DFT results

* YNbIr2Sb2 in Pmn21: HSE06 computed smallest direct gap 1.739 eV
* MoPtPdCu in F-43m: HSE06 volume 14 Å³ per atom
* NaLiRaSnSe4 in I-4, -0.8% biaxial strain in the (001) plane: HSE06 computed band gap 3.0 eV
* BaZnGa2Al in I-4m2: PBEsol density of states within about 0.2 eV of the Fermi level 0.331 states/eV per atom